Simulation summary

[r2SCAN] Ba4InO8Sb (Cmmm): unsigned quadrupole coupling constant (QCC) of Sb = 34.0 MHz, highest Sb NQR frequency = 10.1 MHz
[r2SCAN] As3BaMn3 (P63/m): unsigned quadrupole coupling constant (QCC) of Mn = 16.1 MHz, highest Mn NQR frequency = 4.76 MHz, electric field gradient (EFG) Vzz at arsenic nuclei = -3.22 ×10²¹ V/m², As quadrupolar asymmetry parameter ηQ = 0.85, unsigned quadrupole coupling constant (QCC) of As = 24.2 MHz, highest As NQR frequency = 13.5 MHz
[r2SCAN+rVV10] BBa2Br17Zr6 (I4/m): unsigned quadrupole coupling constant (QCC) of B = 0.045 MHz, highest B NQR frequency = 0.023 MHz
[r2SCAN+U] O10P2V2Zn (Fdd2): unsigned quadrupole coupling constant (QCC) of V = 6.60 MHz, highest V NQR frequency = 1.37 MHz, electric field gradient (EFG) Vzz at phosphorus nuclei = 1.33 ×10²¹ V/m², P quadrupolar asymmetry parameter ηQ = 0.42
[r2SCAN] Hf2ZrIr2CuAl3 (Amm2): unsigned quadrupole coupling constant (QCC) of Zr = 34.1 MHz, highest Zr NQR frequency = 10.2 MHz, electric field gradient (EFG) Vzz at copper nuclei = 3.78 ×10²¹ V/m², Cu quadrupolar asymmetry parameter ηQ = 0.06, unsigned quadrupole coupling constant (QCC) of Cu = 20.1 MHz, highest Cu NQR frequency = 10.0 MHz
[r2SCAN+rVV10] CsI6K2Tl3 (C2/m): unsigned quadrupole coupling constant (QCC) of K = 0.560 MHz, highest K NQR frequency = 0.280 MHz
[r2SCAN+rVV10] BiCsS3Sn (P21/m): unsigned quadrupole coupling constant (QCC) of Bi = 35.2 MHz, highest Bi NQR frequency = 5.38 MHz, electric field gradient (EFG) Vzz at tin nuclei = -15.5 ×10²¹ V/m², Sn quadrupolar asymmetry parameter ηQ = 0.02
[r2SCAN+rVV10] C11H9ClN4OS2 (P-1): unsigned quadrupole coupling constant (QCC) of Cl = 68.2 MHz, highest Cl NQR frequency = 34.2 MHz